Computed values

1. amorphous InGaZnO4 of low density (5.53 g/cm³), O atom (bonded to 1 In and 2 Ga; 2.93 Å from the defect) at an O vacancy (charge +2; the missing O was bonded to 3 In; nearest metals In at 2.3 Å, In at 2.4 Å, In at 3.0 Å, Ga at 3.5 Å and In at 3.6 Å): DFT-r2SCAN (remark: such values missed their lab check; a learned potential made the glass; includes a lasting rearrangement of the glass) ¹⁷O quadrupolar coupling constant C_Q 4.68 MHz, electric-field-gradient (EFG) asymmetry η 0.31
2. (101) surface of α-cristobalite SiO$_{2}$ with a single-silanol density of 4.9 nm⁻², C atom (in C6H18HfN3; bonded to 2 H, N and C; one of 2 alike) of the adsorbed product of the step O-Hf(NEtMe)3* + NH3 → O-Hf(NH2)(NEtMe)2* + HNEtMe (earlier: Hf(NEtMe)4 binds at O-H and loses NEtMe as HNEtMe), 0.61 nm⁻² coverage: r2SCAN on r2SCAN+rVV10 geometries (remark: the product may have lower forms) net Bader charge of the carbon atom in the ground state 0.40 e, Bader charge of C with the core hole (hole charge included) -0.72 e, Bader electrons gained by the adsorbate upon core-hole creation (overestimates the charge transfer) 0.07, CLS_max − CLS_min for C 1s over like atoms (initial state) 0.06 eV